We ran G0W0@r2SCAN, before the exciton on Cs2SrCaBr6 in I4/m and found that its theoretical band gap by G0W0, before the exciton is 7.34 eV.

When tetragonal AgK3O2 in P42/mcm, no. 132 is calculated with r2SCAN meta-GGA, the density is 3.55 g/cm³ and the cohesive energy is 2.89 eV/atom. Experiment gives AgK3O2 (P212121) a density of 3.45 g/cm³ (single crystal).